{"compound": "interstitial O at the asymmetric 35.4° grain boundary (1 -4 1)/(-11 -4 5) (Σ27) in fcc Ir", "system": "site ranked 112 of 123 from the most stable by a learned potential, 1.06 solute atoms per nm²", "method": "r2SCAN meta-GGA", "nearest-neighbor O-Ir distance (shortest) [Å]": 1.97, "q_Bader(O solute) [e]": -0.94, "Voronoi atomic volume at the oxygen solute [Å^3]": 11.9}